| Crystal | Method | Volume change on adding the dopant [Å3] | Residual energy (dopant removed) [eV] | Residual volume change after dopant removal (absolute value) [Å3] |
|---|---|---|---|---|
| B for Ge in plane 3 (site 3, with 2 Ge and 2 Si as neighbours) at a contact of amorphous Ti0.50(Si,Ge)0.50 on Si0.5Ge0.5, sample 3 | r²SCAN | -16.3 | 0.0026 | 1.1 |
| Sn_Si at the a-Ti0.50(Si,Ge)0.50/Si0.5Ge0.5 contact (sample 13, plane 2, site 1, neighbours: 1 Ge, 3 Si) | r²SCAN | 7.38 | 0.00048 | 0.029 |
| P for Si in plane 1 (site 1, with 2 Pt and 2 Si as neighbours) at a contact of amorphous Pt0.50Si0.50 on Si, sample 2 | r²SCAN | 0.965 | 0.00063 | 0.17 |
| As for Si in the film (site 1, with 1 Ni and 3 Si as neighbours) at a contact of amorphous Ni0.50Si0.50 on Si, sample 3 | r²SCAN | 3.06 | 0.0014 | 0.10 |
| substitutional Se on Si site 13 (6 Ti and 1 Si neighbors) in the film of the amorphous Ti0.50Si0.50/Si contact (sample 8) | r²SCAN | 3.34 | 0.00036 | 0.029 |
| sample 2 of the junction between amorphous Ti0.50Ge0.50 and the underlying Ge with one In atom in an interstice of the film (site 3, coordination shell of 2 Ti and 8 Ge) | r²SCAN | 29.9 | 0.00055 | 0.0040 |
| substitutional S on Si site 1 of plane 2, with 4 Si nearest neighbors, in sample 14 of an amorphous Ti0.50Si0.50 contact to Si | r²SCAN | -10.4 | 0.00047 | 0.36 |
| Al_Si at the a-Ti0.62(Si,Ge)0.38/Si0.5Ge0.5 contact (sample 3, plane 2, site 1, neighbours: 1 Ge, 3 Si) | r²SCAN | 0.721 | 0.00054 | 0.00061 |